Calculated properties

1. butanal adsorbed on amorphous Al2O3 with 7.2 OH per nm², adsorbed as the whole molecule, 0.90 per square nanometre: r2SCAN+rVV10 (remark: one small patch, and a learned potential made the glass; the surface is metastable, as it has a lower form) shortest bond from adsorbate O to surface Al 1.99 Å, largest C-O bond length change upon adsorption 0.024 Å, maximum adsorption-induced C–C bond length change -0.021 Å, largest C-H bond length change upon adsorption -0.016 Å